r2SCAN, static, by perturbation theory gives WTeO5 [P21] a static powder SHG coefficient of 10.42 pm/V and a static SHG coefficient d for parallel polarizations in the optimal direction of 16.75 pm/V.

G0W0 from r2SCAN (with r2SCAN's spin-orbit coupling added) predicts that PbICl (lead chloride iodide) [P4/nmm, #129] has a calculated direct QP gap (G₀W₀+SOC) of 3.32 eV and a calculated ΔEg (direct minus fundamental, SOC-corrected G0W0) of 0.00 eV.

r2SCAN meta-GGA predicts that ScZrCN [R3m, #160] has a net spin moment of 0.00 μ_B/atom.

r2SCAN+rVV10 predicts that SrIr2BP [I4mm] has a density ρ of 10.04 g/cm^3, a formation energy with respect to competing phases of 82 meV per atom, an atomization energy per atom of 6.18 eV/atom and a total density of states (TDOS) at EF of 0.23 per eV per atom.

r2SCAN+rVV10 gives CaPdBr6 [R-3, #148] a heat of formation of -0.96 eV/atom.

r2SCAN meta-GGA gives Ba3OBr4 [Amm2, #38] a net spin moment of 0.00 μ_B/atom.

r2SCAN meta-GGA gives Mg3Pt2Be3 [R-3m, #166] a heat of formation of -0.47 eV/atom.

r2SCAN+U predicts that CoInO3 [R3c] (no spin) has a shear elastic modulus of 104 GPa and a Young's modulus (Y) of 265 GPa.